CoNi2Si2 [I4/mmm] / PBEsol+SOC / DOS near E_F (about ±0.2 eV): 0.768 states/eV per atom / maximum local spin moment: 0.906 Bohr magnetons / maximum absolute local orbital moment: 0.057 Bohr magnetons
ReRu2Sb [I4/mmm] / DFT-PBEsol / DOS near E_F (about ±0.2 eV): 1.127 states/eV per atom / average v_F: 2.863 10⁵ m/s
Sr2HfMoO6 [Fm-3m], in the Ba2HfMoO6 lattice / AM05 (remark: doubtful: the cells may be in different spin or electronic states, so their differences needn't come from the stated change) / DOS near E_F (about ±0.2 eV): 0.431 states/eV per atom
BaAu2AlSn [P4/nmm], at a pressure of 0.5 GPa / DFT-PBEsol / DOS near E_F (about ±0.2 eV): 0.563 states/eV per atom